PtNiS₂ [P4₂/m, no. 84] | DFT-r2SCAN | density: 8.29 g/cc | decomposition energy (negative if stable): 42 meV/atom
In2Pb [P-3m1] | DFT-PBEsol | density: 8.86 g/cc | decomposition energy (negative if stable): 16 meV/atom | density of states at the Fermi level: 0.52 per eV per atom
Al₂GaBO₆ [Pna2₁, no. 33] | DFT-r2SCAN | density: 4.47 g/cc | decomposition energy (negative if stable): 30 meV/atom | cohesive energy of the solid: 6.13 eV/atom
Ba2Pd [P42/mnm] | DFT-PBEsol | density: 5.00 g/cc | density of states at the Fermi level: 0.37 per eV per atom
Nb₄C₃S₂ [P3̄m1, no. 164] | vdW-DF3-opt2 | density: 6.44 g/cc | decomposition energy (negative if stable): 13 meV/atom | density of states at the Fermi level: 0.22 per eV per atom
Cs2NaP3O9 [P213] | DFT-r2SCAN | density: 3.30 g/cc | decomposition energy (negative if stable): 19 meV/atom | cohesive energy of the solid: 4.96 eV/atom
HgZnSnTe4 [P-421m] | r2SCAN+rVV10 | density: 6.38 g/cc | decomposition energy (negative if stable): 22 meV/atom | cohesive energy of the solid: 2.53 eV/atom
Tl₄Te₂SeS [Pmc2₁, no. 26] | r2SCAN+rVV10 | density: 8.11 g/cc | decomposition energy (negative if stable): 36 meV/atom | cohesive energy of the solid: 2.80 eV/atom
ZnCuS₂ [I4̄2d, no. 122] | DFT-r2SCAN | density: 4.36 g/cc | decomposition energy (negative if stable): 66 meV/atom | cohesive energy of the solid: 3.39 eV/atom | density of states at the Fermi level: 0.74 per eV per atom
VNb₃O₅ [P1̄, no. 2] | r2SCAN+U | density: 6.26 g/cc | decomposition energy (negative if stable): 6 meV/atom
Bi₂Pb₄Te [R3̄m, no. 166] | r2SCAN+rVV10 | density: 9.53 g/cc | decomposition energy (negative if stable): 33 meV/atom | cohesive energy of the solid: 2.94 eV/atom | density of states at the Fermi level: 0.07 per eV per atom
AlGa₄CuW₂ [P4̄m2, no. 115] | revTPSS | density: 10.73 g/cc | density of states at the Fermi level: 0.15 per eV per atom
AlCuTe₂ [P4̄m2, no. 115] | DFT-r2SCAN | density: 5.24 g/cc | decomposition energy (negative if stable): 8 meV/atom | cohesive energy of the solid: 3.42 eV/atom [expt.: AlCuTe2 (chalcopyrite, I-42d): density = 5.47 g/cm³ (298 K)]
Co₂CaSrN₂ [P4/mmm, no. 123] | DFT-r2SCAN | density: 4.65 g/cc | decomposition energy (negative if stable): 34 meV/atom | cohesive energy of the solid: 4.44 eV/atom
SnLi₂SiTe₄ [I4̄2m, no. 121] | DFT-r2SCAN | density: 4.77 g/cc | decomposition energy (negative if stable): 69 meV/atom | cohesive energy of the solid: 3.02 eV/atom
InY₂Te₄ [P3m1, no. 156] | vdW-DF-cx | density: 5.80 g/cc | decomposition energy (negative if stable): 118 meV/atom | density of states at the Fermi level: 0.71 per eV per atom